Computed values

amorphous SiO2 with 4.1 OH/nm², band of the Si-O stretch of O bonded to C and Si (mixed with the symmetric Si-O stretch of O bonded to two Si; O-C stretch of CH3 bonded to O; 2 modes per cell) at the reacting site after the step O-H* + Si(nPr)(OMe)3 → O-Si(OMe)3* + C3H8, simulation cell of 1.5 nm² | rev-vdW-DF2 (remark: such values missed their lab check in r2SCAN+rVV10; one small patch, and a learned potential made the glass; the product may have lower forms) | intensity-weighted average harmonic wavenumber: 784 1/cm
(0001) face of beta-Si3N4 carrying 6.0 NH2 sites and 6.0 NH sites per nm², band of the N-H stretch of hydrogen-bonded NH bonded to two Si (one mode per cell) at the reacting site after the step N-H* + B2H6 → N-B2H5* + H2, simulation cell of 1.5 nm² | r2SCAN+rVV10 (remark: such values missed their lab check in r2SCAN+rVV10; the product may have lower forms) | ω_harm: 3305 1/cm | harmonic wavenumber after deuteration (H → D): 2415 1/cm
hydroxylated hexagonal La2O3(0001), with 10.0 OH per nm², loss peak (mostly the O-H stretch of weakly hydrogen-bonded OH bonded to three La; the lower in wavenumber of 2 such) in the infrared difference spectrum (after less before, reacting groups only, field normal to the surface, 20 cm-1 line width) of the step O-H* + O-HfCl3* → (O)2HfCl2* + HCl (earlier: HfCl4 binds at O-H and loses Cl as HCl), 1.2 nm² cell | r2SCAN+rVV10 (remark: such values missed their lab check in r2SCAN+rVV10; one of several forms of this termination; the product may have lower forms) | ω_harm: 3678 1/cm
clean Ru(0001) surface, band of the antisymmetric Ti-N stretch of N bonded to two C, Ru and Ti (mixed with the skeletal bend at N bonded to two C, Ru and Ti; one mode per cell) at the reacting site after the step Ti(NMe2)4 → Ti(NMe2)3* + NMe2*, simulation cell of 1.0 nm² | GGA-PBEsol (remark: such values missed their lab check in r2SCAN+rVV10; the product may have lower forms) | ω_harm: 523 1/cm
clean Mo(110) surface, band of the C-H stretch of CH3 bonded to Mo and Si (the highest in wavenumber of 3 such; 2 modes per cell) at the reacting site before the step F* + SiMe3* → SiMe3F (earlier: SiMe3F dissociates at its bond to F), simulation cell of 1.1 nm² | r2SCAN+rVV10 (remark: such values missed their lab check in r2SCAN+rVV10) | intensity-weighted average harmonic wavenumber: 3028 1/cm | Morse-corrected vibrational frequency: 2898 1/cm | harmonic wavenumber after deuteration (H → D): 2198 1/cm
wurtzite GaN in P63mc, Li on Ga's site next to Mn on Ga's site, charge -1, Cs symmetry, local vibrational mode: the 5th highest of 7, in a phonon gap | r²SCAN (remark: its lab check passed, but had no case like this) | harmonic vibrational wavenumber: 418 1/cm | vibrational frequency in the harmonic approximation with lithium-6 rather than lithium-7 in the defect centre: 427 1/cm | ν̃_harm (¹⁴N → ¹⁵N at an N 2.02 Å from the defect Li): 414 1/cm
amorphous InGaZnO4 with 6.9 OH/nm², band of the rock of SiH2 bonded to two O (mixed with the skeletal bend at SiH2 bonded to two O; one mode per cell) at the reacting site after the step O-SiH3* + H2O → O-SiH2(OH)* + H2 (earlier: SiH3(NiPr2) binds at O-H and loses NiPr2 as HNiPr2), simulation cell of 1.2 nm² | rev-vdW-DF2 (remark: such values missed their lab check in r2SCAN+rVV10; one small patch, and a learned potential made the glass; the product may have lower forms) | ω_harm: 709 1/cm
pristine (0001) facet of alpha-Al2O3, band of the rock of CH3 bonded to N (mixed with the antisymmetric deformation of CH3 bonded to N; the highest in wavenumber of 4 such; one mode per cell) at the reacting site after the step SiMe2(NMe2)2 → SiMe2(NMe2)* + NMe2*, simulation cell of 1.4 nm² | rev-vdW-DF2 (remark: such values missed their lab check in r2SCAN+rVV10; other bonds also changed, which the equation doesn't show; the product may have lower forms) | ω_harm: 1244 1/cm
Si(100)-2×1 saturated with one OH and one H per dimer (OH groups aligned on one side of the row), band of the bend of OH bonded to Hf and Si (one mode per cell) at the reacting site before the step O-H* + O-HfCl3* → (O)2HfCl2* + HCl (earlier: HfCl4 binds at O-H and loses Cl as HCl), simulation cell of 1.2 nm² | rev-vdW-DF2 | ω_harm: 963 1/cm
hydroxylated (-111) surface of monoclinic HfO2 with 2.3 terminal OH/nm² and 2.3 bridging OH/nm², band of the Mo-Cl stretch of Cl bonded to Mo (mixed with the Hf-O stretch of O bonded to Hf and Mo; one mode per cell) at the reacting site before the step O-H* + O-MoO2Cl* → (O)2MoO2* + HCl (earlier: MoO2Cl2 binds at O-H and loses Cl as HCl), simulation cell of 1.3 nm² | GGA-PBEsol (remark: such values missed their lab check in r2SCAN+rVV10; other bonds also changed, which the equation doesn't show) | ω_harm: 402 1/cm
(001) face of germanium (2×1 structure, rest of the surface covered with H), band of the symmetric B-H stretch of BH2 bonded to two Ge (one mode per cell) at the reacting site after the step B2H6(g) → BH3* + BH3(g) (at the two atoms of one dimer (bare Ge and bare Ge)), simulation cell of 2.6 nm² | GGA-PBEsol (remark: the product may have lower forms) | ω_harm: 2463 1/cm